{"compound": "InSb3S2Te4", "space_group": "P1, No. 1", "system": "neutral antimony vacancy (VSb) (site 2 of 3), calculated in a cell of 30 atoms", "method": "rVV10", "mean radial displacement of the defect's first coordination shell (positive outward) [Å]": -0.050, "largest host-atom relaxation distance [Å]": 0.855}
{"compound": "InGa6P3As4", "space_group": "P1, No. 1", "system": "neutral gallium vacancy (VGa) (site 3 of 6), 28-atom cell, chemical potentials of the pure elements", "method": "optB88-vdW", "remark": "doubtful: it includes the strain energy of another functional's geometry", "formation enthalpy [eV]": 2.95}
{"compound": "La4HfAs5", "space_group": "I4, No. 79", "system": "(100) slab, d_slab = 14.1 Å", "method": "HISS", "remark": "doubtful: it includes the strain energy of another functional's geometry", "surface energy σ [J m⁻²]": 0.94}
{"compound": "Ge3C2", "space_group": "Imm2, No. 44", "system": "neutral germanium vacancy (VGe) (next to 2 C), Ge-rich limit, 30-atom supercell", "method": "hybrid DFT (HSE06)", "remark": "doubtful: it includes the strain energy of another functional's geometry", "formation enthalpy [eV]": 1.26}
{"compound": "InBiO2", "system": "(10-10)-cut slab, slab thickness of about 9 Å, indexed in the ordered cell, Bi atoms nearest the surface replaced with Au", "method": "hybrid DFT (HSE06)", "remark": "doubtful", "D(E) averaged from about 0.2 eV below to about 0.2 eV above EF [states/eV per atom]": 0.149}
{"compound": "Nb2CoNi3", "space_group": "P63/mmc, No. 194", "system": "(10-10) slab, d_slab = 8.2 Å", "method": "DFT (r2SCAN)", "remark": "doubtful", "surface energy σ [J m⁻²]": 2.46}
{"compound": "Ti4Nb3Pt2", "space_group": "P-3m1, No. 164", "method": "DFT (r2SCAN)", "D(E) averaged from about 0.4 eV below to about 0.4 eV above EF [states/eV per atom]": 0.676}
{"compound": "YScIn2N4", "space_group": "P4mm, No. 99", "system": "(110) slab, d_slab = 9.4 Å", "method": "hybrid DFT (HSE06)", "E_vac − E_VBM [eV]": 4.25}
{"compound": "Cu2Al4AsPSe4", "space_group": "C222, No. 21", "method": "PET-OMat-S (machine-learned potential)", "enthalpy of formation [eV atom⁻¹]": -0.59}
{"compound": "Sn2GeSe3", "space_group": "P3m1, No. 156", "system": "(11-20) slab, d_slab = 8.2 Å", "method": "HISS", "remark": "doubtful: it includes the strain energy of another functional's geometry", "surface energy σ [J m⁻²]": 0.12}
{"compound": "SiSbSe3", "space_group": "R-3, No. 148", "system": "isolated sheet, thickness of 2 layers", "method": "MVS", "theoretical direct gap Eg,dir [eV]": 1.757}
{"compound": "GaAl2P2As", "space_group": "Cm, No. 8", "system": "neutral arsenic vacancy (VAs), calculated in a cell of 36 atoms", "method": "DFT (r2SCAN)", "theoretical largest Eg near the Fermi energy [eV]": 0.994, "theoretical highest occupied to lowest unoccupied eigenvalue gap [eV]": 0.000}
{"compound": "MgLa2Cu2", "space_group": "P4/mbm, No. 127", "system": "(101) slab, d_slab = 5.2 Å", "method": "optPBE-vdW", "D(E) averaged from about 0.2 eV below to about 0.2 eV above EF [states/eV per atom]": 1.209}
{"compound": "Ba3Ta4O12", "space_group": "Im-3m, No. 229", "system": "substitutional niobium on the tantalum site (NbTa), 1-in-8 replacement", "method": "HISS", "D(E) averaged from about 0.4 eV below to about 0.4 eV above EF [states/eV per atom]": 0.151}
{"compound": "Nb3Ag2", "space_group": "I4/mmm, No. 139", "system": "(110) slab, d_slab = 4.7 Å", "method": "DFT (r2SCAN)", "mean nearest-neighbour distance [Å]": 2.646, "slab thickness between the outermost nuclei [Å]": 2.745, "separation of the closest pair of atoms [Å]": 2.572}
{"compound": "Al2PSb", "space_group": "Pmc21, No. 26", "system": "substitutional zinc on the aluminum site (ZnAl) (site 2 of 2), 1-in-16 replacement", "method": "MACE-MPA-0 (machine-learned potential)", "energy of substitution [eV]": 0.32}
{"compound": "Ti2MnSe6", "space_group": "C2/m, No. 12", "system": "substitutional indium on the titanium site (InTi), 1-in-6 replacement", "method": "hybrid DFT (HSE06)", "D(E) averaged from about 0.4 eV below to about 0.4 eV above EF [states/eV per atom]": 0.195, "spin polarization near the Fermi level [%]": 30.70, "total magnetic moment per cell [μB]": 8.454, "maximum local spin moment [μB]": 3.671}
{"compound": "ZrTi6Ge4", "space_group": "R-3m", "system": "(0001) surface, 21.1 Å film", "method": "DFT (PBEsol)", "surface energy σ [J m⁻²]": 1.89}
{"compound": "FeNi2S4", "space_group": "I41/amd, No. 141", "system": "neutral sulfur vacancy (VS), calculated in a cell of 28 atoms", "method": "DFT (r2SCAN)", "remark": "doubtful", "mean radial displacement of the defect's first coordination shell (positive outward) [Å]": -0.021, "largest host-atom relaxation distance [Å]": 0.129}
{"compound": "MgY5Sc4", "space_group": "P4/mmm, No. 123", "system": "(110) slab, d_slab = 4.9 Å", "method": "hybrid DFT (HSE06)", "remark": "doubtful: it includes the strain energy of another functional's geometry", "surface energy σ [J m⁻²]": 0.95}
{"compound": "MgZr2Pd9", "space_group": "P4/mmm", "system": "neutral Zr vacancy, 24-atom cell", "method": "HISS", "D(E) averaged from about 0.4 eV below to about 0.4 eV above EF [states/eV per atom]": 0.437}
{"compound": "silicon carbide", "space_group": "Amm2, No. 38", "system": "neutral silicon-on-carbon antisite (SiC) (next to 1 C), calculated in a cell of 48 atoms", "method": "hybrid DFT (HSE06)", "remark": "doubtful: a label or description may not fit the structure that was computed", "mean radial displacement of the defect's first coordination shell (positive outward) [Å]": 0.311}
{"compound": "Ga2SiO5", "space_group": "Cmcm", "system": "Ni substituting for Ga, 25% Ni", "method": "HISS", "remark": "doubtful", "theoretical largest Eg near the Fermi energy [eV]": 2.441}
{"compound": "La2YScO6", "space_group": "Pm", "system": "neutral La vacancy (site 2 of 2), 30-atom cell", "method": "DFT (r2SCAN)", "mean radial displacement of the defect's first coordination shell (positive outward) [Å]": 0.327, "largest host-atom relaxation distance [Å]": 1.131}